PtPHS in Pc
functional: DFT-r2SCAN
shear modulus: 25 GPa
Young's modulus: 63 GPa